crystal	case	functional	remark	electron affinity measured from the bulk E$_{C}$ to the mean of the two surface vacuum levels [eV]
free-standing fluorite-type CeO$_{2}$ (Fm-3m) nanosheet with (110) faces and 8 cation layers	42 Å² surface cell, 2 O swapped for NH on each of the top and bottom faces	one-shot HSE06 on r²SCAN+rVV10 orbitals and geometries	not checked against measurements; sensitive to the arrangement of H; one-shot gaps come out too wide in this compound; the k-mesh can miss a band edge	1.61